Simulation summary

monoclinic BaSrPtBr (space group P2₁/m, no. 11) by DFT (PBEsol) -> heat of formation -1.31 eV atom⁻¹
BaAg2GaS4 (space group I-42m) by r2SCAN meta-GGA -> heat of formation -1.00 eV atom⁻¹
orthorhombic Ti₂NbAl₉ (space group Fmmm, no. 69) by r2SCAN+D3(BJ) -> heat of formation -0.46 eV atom⁻¹
tetragonal MnPtNi₂N (space group P4/mmm, no. 123) by MACE-MPA-0 (machine-learned potential) -> heat of formation -0.19 eV atom⁻¹
CaAu5Zn (space group I-4m2) by DFT (PBEsol) -> heat of formation -0.42 eV atom⁻¹
Pt5Tl (space group Cmmm) by PET-OMAD-S (machine-learned potential) -> heat of formation 0.01 eV atom⁻¹
trigonal TaTiSn₂C₄ (space group P3m1, no. 156) by r2SCAN meta-GGA -> heat of formation 0.30 eV atom⁻¹
La2Co2NiPtAs4 (space group C222) by optB88-vdW (remark: doubtful: it includes the strain energy of another functional's geometry) -> heat of formation -0.73 eV atom⁻¹